Within r²SCAN, Na3Bi2NpS6 (space group C2/m) is found to have a nearest neighbours (Np–S) of 2.83 Å, a nearest neighbours (Bi–S) of 2.84 Å and a nearest neighbours (Na–S) of 2.91 Å.

Within r²SCAN+rVV10, C₁₀H₁₃N₅O₄ (space group P2₁) is found to have a nearest neighbours (H–O) of 0.98 Å, a nearest neighbours (H–N) of 1.02 Å, a nearest neighbours (C–H) of 1.08 Å, a nearest neighbours (C–N) of 1.31 Å and a nearest neighbours (C–O) of 1.40 Å.